PBE+D3(BJ) gives InAlO3 (R32) a mean electron effective mass of 0.25 electron masses.